compound; space group; case; functional; remark; result
short-circuited WN(0001)/ZrO2(111)/WN(0001) capacitor with a polar Pca2_1 film and N-terminated electrodes; -; MFM stack with abrupt interfaces, single-domain FE of 6 cation layers, NiAs-type WN strained to the FE lattice, P counted from nonpolar cubic fluorite; PBEsol on r2SCAN+rVV10 geometries; "the same calculation in r2SCAN+rVV10 missed its lab check; an electrode reconstructed; includes any change in the interface's bonding"; change in electron barrier height on polarisation reversal (pointing away from the electrode minus towards it) 0.81 eV
amorphous InGaZnO4 of low density (4.75 g/cm³); -; "O atom (bonded to 2 In and 1 Zn; 2.39 Å from the defect) at interstitial H (charge -1; as a hydroxyl; nearest metals Zn at 2.4 Å, In at 2.7 Å, In at 2.8 Å, Zn at 2.9 Å and In at 2.9 Å)"; LAK on r2SCAN geometries; "such values missed their lab check; a learned potential made the glass; metals trap two of the electrons, and in HSE06 such forms are almost never as stable as charge +1; includes a lasting rearrangement of the glass"; ¹⁷O quadrupole coupling constant (C_Q) 5.44 MHz
C36 Zn2Ta; -; -; RPBE//rev-vdW-DF2; not checked against measurements; "Gf at 200 °C (harmonic phonon calculation) -0.022 eV/atom; Gf at 300 °C (harmonic phonon calculation) -0.014 eV/atom; Gf at 400 °C (harmonic phonon calculation) -0.005 eV/atom"
gas-phase dissociation ZnMe(OSiH3)⁺ → ZnMe⁺ + SiH3O; -; -; ωB97M-V//ωB97X-D3(BJ); not checked against measurements; ΔE_diss(0 K) 2.07 eV
cubic AlAs; -; diffusion of interstitial P, path: the lowest for long-range travel, charge +1; r²SCAN; not checked against measurements; migration barrier 0.63 eV
an O vacancy near the interface of amorphous HfO2 on amorphous In3GaZn2O8; -; 2.9 Å into the amorphous In3GaZn2O8 from interface 1, total charge 0, reaction: the O vacancy + H2 → 2 H on its cations; HISS + transition-state theory with a kT/h prefactor; "one path at one site in one model; not checked against measurements"; "log10 k_−1 (k_−1 in s⁻¹, reverse step, ZPE-corrected) at 125 °C -4.2; log10 k_−1 (k_−1 in s⁻¹, reverse step, ZPE-corrected) at 400 °C 3.0"
one H substituting for O in amorphous In-Ga-Zn oxide (In:Ga:Zn = 5:1:3); -; total charge +1, r(H–In)₁ = 1.85 Å, r(H–In)₂ = 2.05 Å, r(H···O) = 2.83 Å to the nearest O; r²SCAN; "a learned potential made the glass; this method's wavenumbers just missed their lab check"; "highest harmonic vibrational frequency of H 1401 cm-1; Bader charge of H -0.43 e"
isolated neutral O–Pb diatomic system; -; classical trajectories on the repulsive branch of the lowest potential curve found, at the stated c.m. energy; scalar-relativistic MP2; not checked against measurements; "transport cross section at 100 eV 3.34 Å²; transport cross section at 300 eV 2.02 Å²; transport cross section at 1000 eV 1.03 Å²"
m-HfO2; -; Ti-C pair (Ti_Hf–C_O), charge +2, at a 3-fold site of O, C1 symmetry, local vibrational mode: the only one; r²SCAN; its lab check passed, but had no case like this; harmonic isotope shift ν(¹³C) − ν(¹²C) for substitution of the defect C atom -24.2 cm-1
surface dissociation step AlClF2* + * → AlClF* + F* on Al/Co-terminated CoAl(110); -; -; rev-vdW-DF2; this method puts whole depositions too far uphill; reaction energy relative to isolated adsorbed species, without coadsorbate interactions 0.63 eV
gas-phase ligand-exchange reaction TiI4 + SiH3N(CH3)2 → Ti(N(CH3)2)I3 + SiH3I; -; -; ωB97X-D3(BJ); -; "length of the first reactant's titanium–iodine bond undergoing reaction 2.49 Å; first-reactant Mayer bond order for the Ti–I bond that undergoes reaction 1.33; atomic charge of Ti in the first reactant from Hirshfeld population analysis 0.17 e; reacting Si-N bond distance in reactant 2 1.72 Å; Mayer bond order (MBO) of the reactive Si–N bond in the second reactant 1.11; Hirshfeld (stockholder) charge of silicon in the second reactant 0.34 e"
asymmetric [111] tilt grain boundary in fcc Cu with misorientation angle 38.2° and boundary planes (0 1 -1)/(-5 8 -3); -; -; r²SCAN; -; distance from the center of the largest interstitial hole to the nearest nucleus 1.96 Å
the gas-phase reaction GaH2(OH) → GaH2 + OH; -; -; PBE0-D3(BJ); not checked against measurements; "ΔH_diss(298 K) of the bond 436.6 kJ/mol; ΔS_rxn at 298 K and 1 bar 146 J/(mol K)"
SiO2(101) (α-cristobalite, single SiOH: 4.9 nm⁻²); -; "C atom (in C4H10AlO4; bonded to 3 H and Al) of the adsorbed product of the step O-AlMe(OiPr)* + O3 → O-AlMe(OCMe2-OOOH)* (earlier: AlMe2(OiPr) monomer binds at O-H and loses Me as CH4), adsorbate coverage of 0.61 per nm²"; r2SCAN ΔSCF on r2SCAN+rVV10 geometries; "its lab check passed, but had no case like this; the product may have lower forms"; EB(C 1s) (adsorbate-free surface E_vac = 0, calibrated to one experimental line) 288.92 eV
loss of the CH3C(O)CHC(CH2)O ligand from adsorbed Rh(CH3C(O)CHC(CH2)O)(CO)2, giving Rh(CO)2* + CH3C(O)CHC(CH2)O*, on Rh(211); -; -; optB88-vdW//rev-vdW-DF2; "the same calculation in rev-vdW-DF2 missed its lab check; an earlier saddle may be higher"; ETS − EIS, with the adsorbed reactant as initial state 0.56 eV
pre-reactive complex for the protonolysis reaction TiCl4 + H2O2 → Ti(OOH)Cl3 + HCl in the gas phase; -; spin-zero state; ωB97X-D3(BJ); -; "S_rel (298 K, 1 bar, separated reactants as zero) -143.8 J/(mol K); sum of Hirshfeld charges on the atoms of the first reactant -0.13 e"
amorphous In-Ga-Zn oxide (In:Ga:Zn = 1:2:1); -; O atom (bonded to 2 Ga and 1 Zn at 1.81 to 2.02 Å), defect-free, quenched sample 4; r²SCAN; "such values missed their lab check; a learned potential made the glass"; "¹⁷O quadrupole coupling constant (C_Q) 5.62 MHz; asymmetry parameter of the nuclear quadrupole interaction 0.86"
aqueous-phase reaction of OH⁻ with Si(SiH3)F2-SiH3 (Si cluster model) that breaks the Si-Si bond; -; 3 added explicit waters, c(etchant) = 1 mol/L, along the associative path; LC-ωPBE-D3(BJ)/SMD//B3LYP-D4; "this method missed its lab check; the change with temperature is unreliable"; log₁₀(k_TST/s⁻¹) per bond (80 °C, [etchant] = 1 M) 4.0
the reaction SiH3Cl* → SiH3* + Cl* on Co/Si-terminated CoSi2(110); -; -; rev-vdW-DF2; it probably has a faster way to split; "TS Si···Cl distance (bond cleavage) 2.19 Å; ν‡ (magnitude of the imaginary frequency, fixed slab) 144 cm-1; Bader charge on the adsorbate in the transition state (net) -0.12 e; ZPE(TS) − ZPE(reactant state) -0.04 eV"
gas-phase dissociative ionization e⁻ + ZrF4(NCMe) → ZrF4⁺ + MeCN + 2 e⁻; -; NCMe: acetonitrile; r2SCAN-D4//ωB97X-D3(BJ); not checked against measurements; thermochemical onset at 0 K 14.21 eV
monoclinic (P21/c) HfO2 with Ce on 6.25% of the cation sites; -; clamped to the polar phase's (001) plane at -1% biaxial strain, in its own lowest orientation, one quasi-random Hf30Ce2O64 cell; DFT-LDA; not checked against measurements; ΔE vs. polar Pca21 film -23.2 meV per formula unit
isolated neutral Ti–I diatomic system; -; lowest-energy state found, with respect to the isolated atoms; scalar-relativistic Hartree-Fock; not checked against measurements; "interatomic potential at 2 Å 2.697 eV; interatomic potential at 2.2 Å -0.414 eV; interatomic potential at 2.4 Å -1.945 eV"
Rh2Si; Pnma; (110) surface, outer planes as cut: Rh/Rh/Si/Si at depths of 0.0/0.4/0.6/0.8 Å, axes: 5.5 × 3.9 × 7.4 Å; RPBE//rev-vdW-DF2; not checked against measurements; vacuum work function 4.5 eV
clean (0001) facet of Ru; -; "reaction [C6H5N]H* + Ti(NMe2)4 → [C6H5N]Ti(NMe2)3* + HNMe2 (Ti(NMe2)4 = tetrakis(dimethylamido)titanium) at a full inhibitor layer of aniline (bound by aniline → C6H6N* + ½ H2; 1.9 per nm²), A = 1.57 nm² per cell"; rev-vdW-DF2//r2SCAN+rVV10; not checked against measurements; "transition-state energy relative to the separated reactants -0.21 eV; energy barrier with respect to the adsorbed state 0.60 eV; ΔE, separated reactants → adsorbed products -0.87 eV; overall reaction energy, separated reactants to separated products -0.53 eV"
amorphous Al2O3 with 7.2 OH/nm²; -; inhibitor layer of 1,2,4-triazole (bound by triazole + OH* → C2H2N3* + H2O), A = 1.11 nm² per cell; r2SCAN+rVV10; "this method missed its lab check on layers' densities and losses; another form might fill its gaps; one patch of a glass that a learned potential made; sensitive to the site; some protons have moved; the slab has a lower form"; "differential reaction energy per molecule between coverages of 1.8 and 2.7 nm⁻² -0.34 eV; differential reaction energy per molecule between coverages of 2.7 and 3.6 nm⁻² 0.15 eV"
Ir; Fm-3m; isolated 3 nm thick (110) slab, 22 ML, T = 300 K, I ∥ [1-10]; RPBE on rescaled r2SCAN geometries; not checked against measurements; "ballistic electrical conductance per unit transverse length 58.4 G₀/nm; Sharvin conductance per unit area 1.50 ×10¹⁵ S/m²; ballistic G/A as a fraction of the bulk value 0.750; conductivity relative to bulk at the same constant relaxation time 0.603"
monoclinic (P21/c) HfO2 with Sc on 6.25% of the cation sites and compensating vacancies on 1.56% of the O sites; -; clamped to the polar phase's (111) plane at +2% biaxial strain, in its own lowest orientation, one quasi-random Hf30Sc2O63 cell; r2SCAN+rVV10; -; "average Born effective charge of Sc 3.90 e; average Born effective charge of Hf 5.13 e; average Born effective charge of O -2.57 e"
non-crystalline In-Zn oxide of metal composition In:Zn = 2:1; -; "O atom (bonded to 4 In; 2.60 Å from the defect) at an O vacancy holding one H (charge +1; as H on metal; the missing O was bonded to 3 In and 1 Zn; nearest metals Zn at 2.2 Å, In at 2.2 Å, In at 2.3 Å, In at 2.3 Å and Zn at 3.4 Å)"; HSE06 on r2SCAN geometries; "such values missed their lab check; a learned potential made the glass"; ¹⁷O quadrupole coupling constant (C_Q) 3.49 MHz
body-centered cubic Li; -; J ∥ [100] on (001), single crystal, Fuchs-Sondheimer-type diffuse surfaces with p = 0; r2SCAN + a Boltzmann size-effect model; not checked against measurements; "295 K resistivity of a square nanowire, 5 nm × 5 nm cross-section 24.6 μΩ cm; 295 K resistivity of a square nanowire, 10 nm × 10 nm cross-section 16.8 μΩ cm; 295 K resistivity of a square nanowire, 20 nm × 20 nm cross-section 13.1 μΩ cm"
BN; F-43m; vacancy-C pair (V_N–C_N), lowest-energy configuration for each charge state; HSE; not checked against measurements; "algebraically smallest eigenvalue of Pij, the elastic dipole tensor, in the 0 charge state (positive if the crystal expands) 0.1 eV; intermediate eigenvalue of the elastic dipole tensor in charge state 0 (positive for lattice expansion) 1.3 eV; elastic dipole tensor, max. principal value (q = 0, > 0 for expansion) 4.6 eV"
rupture of the Si–N bond of Si(NHSiH3)3-NH2 (a model cluster for silicon nitride) by a water molecule with the aid of the F⁻ anion in aqueous solution; -; 3 added explicit waters, c(etchant) = 1 mol/L, along the associative path; ωB97M-V/SMD//B3LYP-D4; "this method missed its lab check; ωB97M-V's Si-N barriers are far below those from measured etch rates"; "Gibbs free energy of activation ΔG‡ at 25 °C for the greatest climb from the reactants or any previously reached minimum 103.9 kJ/mol; log₁₀(k_TST/s⁻¹) per bond (25 °C, [etchant] = 1 M) -5.4; decimal logarithm of the second-order Eyring rate coefficient per bond in dm³ mol⁻¹ s⁻¹ at 25 °C and infinite dilution -5.4"
Ta2La3N6; I4/mmm; r2SCAN-optimized geometry; HSE06 + Boltzmann transport with a constant mean free path; "the same calculation in r2SCAN missed its lab check; so anisotropic that a polycrystal's value can lie far from the mean; numerically unsure, as it hardly conducts in one direction"; apparent Hall density at T = 295 K based on the magnitude of the average RH 0.654 ×10²² cm⁻³